Simulation summary

Q: What does r2SCAN meta-GGA give for F5HgZn in C2/c?
A: The width of the hyperbolic region is 0.90 eV and the average interband dielectric loss factor ε″ over the 800–2500 nm band is 3.6.

Task: estimate the r2SCAN meta-GGA result for CaMg2 in P63/mmc.
Answer: width of the hyperbolic region 0.00 eV and average interband dielectric loss factor ε″ over the 800–2500 nm band 43

Q: What does r2SCAN meta-GGA give for Ag8Sc2Zn in C2/m?
A: The width of the hyperbolic region is 0.00 eV and the average interband dielectric loss factor ε″ over the 800–2500 nm band is 34.

Q: What does r2SCAN meta-GGA give for As2NiY in P4/nmm?
A: The width of the hyperbolic region is 0.00 eV and the average interband dielectric loss factor ε″ over the 800–2500 nm band is 43.

Task: estimate the r2SCAN meta-GGA result for Au2In5Mg4 in P2/m.
Answer: width of the hyperbolic region 0.00 eV and average interband dielectric loss factor ε″ over the 800–2500 nm band 75

Task: estimate the r2SCAN meta-GGA result for Mg5Ag6Zn in Immm.
Answer: width of the hyperbolic region 0.00 eV and average interband dielectric loss factor ε″ over the 800–2500 nm band 16

Q: What does r2SCAN meta-GGA give for Pd6SbTe2 in I4mm?
A: The width of the hyperbolic region is 0.00 eV and the average interband dielectric loss factor ε″ over the 800–2500 nm band is 40.

Task: estimate the r2SCAN meta-GGA result for Cu3LaZn2 in Cmcm.
Answer: width of the hyperbolic region 0.00 eV and average interband dielectric loss factor ε″ over the 800–2500 nm band 53